[r2SCAN molecular dynamics] rearranged form of bare monoclinic HfO2(001), recoil ejection of Hf from the surface, Hf sitting 0.92 Å below the top atom, 5-fold coordinated to substrate O, one run after a 15.09 eV kick straight out along the normal, lateral cell area 1.06 nm², 0 K (remark: may be off, as the trajectory didn't conserve energy well): Hf rise (t = 14.41 fs) = 0.57 Å, Hf rise (t = 26.91 fs) = 1.01 Å, Hf rise (t = 43.64 fs) = 1.55 Å, Hf rise (t = 61.62 fs) = 2.06 Å, Hf rise (t = 79.62 fs) = 2.51 Å, Hf rise (t = 104.89 fs) = 3.02 Å